Computed values

r²SCAN predicts that Cr2Y2C3 in C2/m has a shortest center-to-vertex distance in the C coordination polyhedron of 1.880 Å and a longest C–X distance (X = first-shell neighbor) of 1.978 Å.

r²SCAN gives Ti8C2N3 in C2/m a shortest center-to-vertex distance in the C coordination polyhedron of 2.097 Å and a longest C–X distance (X = first-shell neighbor) of 2.133 Å.